When Sr₂ScAlS₅ (space group Cmc2₁) (at 300 kelvin) is calculated with r2SCAN meta-GGA, the frequency below which heat is carried (50%) is 49 cm-1 and the frequency below which heat is carried (90%) is 181 cm-1.
We ran r2SCAN meta-GGA on HgGa4P4Se (space group R3m) (at 600 K) and found that its frequency below which heat is carried (50%) is 90 cm-1 and its frequency below which heat is carried (90%) is 139 cm-1.
When YWN₃ (space group Pm) (at 300 kelvin) is calculated with r2SCAN meta-GGA, the frequency below which heat is carried (50%) is 71 cm-1 and the frequency below which heat is carried (90%) is 172 cm-1.
We ran r²SCAN+rVV10 on Ga₂Se₅ (space group I4/m) (at 600 kelvin) and found that its frequency below which heat is carried (50%) is 41 cm-1 and its frequency below which heat is carried (90%) is 104 cm-1.
We ran r2SCAN meta-GGA on CaSnWO6 (space group P-31c) (at 600 K) and found that its frequency below which heat is carried (50%) is 55 cm-1 and its frequency below which heat is carried (90%) is 193 cm-1.
When MgFeIrO₆ (space group P3̄1c) (at 300 kelvin) is calculated with r²SCAN+U, the frequency below which heat is carried (50%) is 65 cm-1 and the frequency below which heat is carried (90%) is 181 cm-1.
When Ca₂MnAs₂ (space group Ibam) (at 300 kelvin) is calculated with r2SCAN meta-GGA, the frequency below which heat is carried (50%) is 46 cm-1 and the frequency below which heat is carried (90%) is 132 cm-1.
When AgB₃O₅ (space group Pna2₁) (at 300 kelvin) is calculated with r2SCAN meta-GGA, the frequency below which heat is carried (50%) is 179 cm-1 and the frequency below which heat is carried (90%) is 566 cm-1.